crystal & system & functional & remark & ¹¹⁵In C_Q [MHz] & asymmetry parameter η of the electric field gradient tensor \\
\hline
a-InGaZnO (In:Ga:Zn = 2:1:1) & In atom (bonded to 5 O at 2.06 to 2.28 Å), quenched, defect-free, sample ID 2 & DFT-r2SCAN & such values missed their lab check, which had only other elements; a learned potential made the glass & 180 & 0.78 \\
a-InGaZnO (In:Ga:Zn = 3:1:1) & In atom (bonded to 5 O; 3.83 Å from the defect) at an O vacancy holding one H (charge +1; as H on metal; the missing O was bonded to 1 In and 3 Zn; nearest metals In at 2.0 Å, Zn at 2.1 Å, Zn at 2.2 Å, Zn at 2.7 Å and Zn at 3.2 Å) & DFT-r2SCAN & such values missed their lab check, which had only other elements; a learned potential made the glass & 209 & 0.52 \\